Calculated properties

VHfS$_2$Se$_2$, sheet | PW91 | mean density of states in a window of roughly ±0.2 eV centred on E$_F$: 0.436 states/eV per atom | spin polarisation of the electronic states near the Fermi level: 83.64 % | maximum local spin moment: 1.129 μB
L12 FeNi$_3$ | PW91 | mean density of states in a window of roughly ±0.2 eV centred on E$_F$: 0.814 states/eV per atom | mean Fermi velocity ⟨v$_F$⟩: 2.690 10⁵ m/s | spin polarisation of the electronic states near the Fermi level: -61.72 % | shear modulus (VRH average): 93.28 GPa | polycrystalline Young's modulus (Hill): 241.3 GPa | single-crystal elastic constant C11: 275.2 GPa; vs lab value: C11 246 GPa (298 K)
MoHf$_3$C$_4$ in R$\bar{3}$m, no. 166, +2.25% biaxial strain in the (0001) plane | GGA-PBEsol | mean density of states in a window of roughly ±0.2 eV centred on E$_F$: 0.215 states/eV per atom | strain-induced change in total energy: 19.68 meV atom⁻¹ | mean biaxial stress (tension positive): 11.74 GPa
NbCuNa$_2$O$_4$ in P$\bar{6}$m2, no. 187 | GGA-PBEsol | mean density of states in a window of roughly ±0.2 eV centred on E$_F$: 0.206 states/eV per atom
YAl2 in Fd-3m | LDA | mean density of states in a window of roughly ±0.2 eV centred on E$_F$: 0.603 states/eV per atom
Ti$_2$CS in P6$_3$/mmc, no. 194 | GGA-PBEsol | mean density of states in a window of roughly ±0.2 eV centred on E$_F$: 0.247 states/eV per atom
Ir3NiGeSi3 in Pm | r²SCAN | mean density of states in a window of roughly ±0.2 eV centred on E$_F$: 0.240 states/eV per atom
B2 NiAl in Pm-3m | WC | mean density of states in a window of roughly ±0.2 eV centred on E$_F$: 0.423 states/eV per atom | mean Fermi velocity ⟨v$_F$⟩: 6.942 10⁵ m/s